Simulation summary

[LDA] MgPb2S2Se (I4/mmm) (remark: doubtful: it includes the strain energy of another functional's geometry): formation energy from the elements = -0.81 eV atom⁻¹
[HSE06@PBE] wurtzite ZnS (P63mc), +1% uniaxial strain along [0001], other dimensions held: calculated bandgap = 3.40 eV [experimental value: unstrained ZnS (2H, P63mc): band gap 3.91 eV (2 K, gap at Gamma)]